According to rev-vdW-DF2, the SiC(CH3)(NCH3)2–NiSi(010) adsorption system (nickel/silicon surface termination, Miller indices in the b < a < c setting) (remark: the surface itself rearranges; a pose that displaces a surface atom is lower) has a net Bader charge on the adsorbate of -1.07 e, a work function change on adsorption (one adsorbate per 1.16 nm²) of -0.95 eV and a highest harmonic wavenumber of the adsorbate of 3018 cm-1.